compound	symmetry	functional	remark	harmonic average of the effective mass of holes over crystal directions [m_e]
LaInCN2O2	P3m1	PBEsol	doubtful	1.637
rhombohedral ZnSiN2	No. 160	MS1	-	0.616
tetragonal MnRb2Cl4Br2	No. 139	r²SCAN	doubtful	1.344
monoclinic Sr4BaN2Se2	No. 12	r²SCAN	-	1.433
trigonal AlGeP	No. 156	r²SCAN	-	0.183
tetragonal Al4InP3As2	No. 119	r²SCAN	-	0.337
hexagonal SnCdS2	No. 186	TASK	-	0.980
monoclinic V2Hg2O7	No. 12	optB88-vdW	-	1.614